r²SCAN predicts that rhombohedral Pd2Cu3 (R-3m) has a bulk modulus of 172 GPa.
r2SCAN+rVV10, against HSE06's band edges predicts that interstitial H in HfSe2 (P-3m1) has a defect's deepest level, from the nearer band edge of 0.35 eV, a defect's donor level, below the conduction-band bottom of 0.35 eV, a defect's acceptor level, above the valence-band top of 0.81 eV and a formation energy of interstitial H⁺ at the valence-band top of 0.88 eV.
r2SCAN+rVV10 gives orthorhombic Sr2CuO3 (Immm) a density of 5.55 g/cm³, an energy above competing phases of -35 meV/atom and a cohesive energy of 5.14 eV/atom.
HSE06 predicts that orthorhombic LiGe2N3 (Cmc2_1) has an energy of formation of -0.37 eV per atom.
r²SCAN predicts that cubic HfNb2Re (Fm-3m) has a net moment of 0.00 μB per atom.
RPBE predicts that the (131) surface of orthorhombic Al5Si (Cmmm) has an adsorption energy of Cl by RPBE of -1.083 eV.
r2SCAN+rVV10 predicts that the (001) surface of tetragonal Ca4N2S (I4_1/amd) has an ionization potential of 3.15 eV.
r²SCAN predicts that cubic TiO2 (Fd-3m) has a bulk modulus of 99 GPa. In the lab, TiO2 (rutile, P42/mnm) shows a bulk modulus of 224 GPa.
r²SCAN gives orthorhombic Sc6Ru5Sn (Immm) a volume of 17.1 Å³ per atom.
rev-vdW-DF2 gives Zr2TaTe6 (C2/m) a volume of 28.7 Å³ per atom.
HSE06 with spin-orbit coupling where it matters, at 300 K gives stannite CuZn2GaSe4 (I-42m) a density-of-states mass of the holes in HSE06 of 0.69 mₑ.
r²SCAN predicts that triclinic Sc7ZrB24O48 (P1) has a density of 2.62 g/cm³, an energy above competing phases of 62 meV/atom and a cohesive energy of 6.83 eV/atom.
r²SCAN gives the (110) surface of orthorhombic MnRh6Zn5 (Cmmm) a surface energy of 2.14 J/m².
r²SCAN gives the (110) surface of monoclinic Zn2Ni3SnO8 (C2/m) a surface energy of 1.35 J/m².
the study of a defect (r2SCAN, against HSE06's band edges) gives H in an interstitial position (H_{i}) in monoclinic LiMgAlSe3 (Cc) a defect's formation energy in mid-gap, under the growth that favours it of 1.69 eV.
r²SCAN gives the (331) surface of cubic ordered Mg0.25Cd0.75Te (P-43m) a surface energy of 0.38 J/m².